Q: What does r2SCAN+D3(BJ) give for an In substitutional on Sn (In_Sn) in trigonal S₄SnZr in P3m1 (site fraction 1/4)?
A: The unit cell dimension a is 3.673 angstrom, the cell parameter along the c axis is 11.67 angstrom, the ⟨d⟩ from the doped site to its 6 NNs is 2.611 angstrom and the change in average atomic volume is -1.006 %.

Task: estimate the LDA result for TaSbO5 in Pm.
Answer: unit cell dimension a 3.837 angstrom, unit-cell edge length b 3.813 angstrom and cell parameter along the c axis 6.692 angstrom